{"compound": "SnPtSe₃S", "system": "two-dimensional crystal", "method": "hybrid DFT (HSE06)", "electron affinity [eV]": 4.55}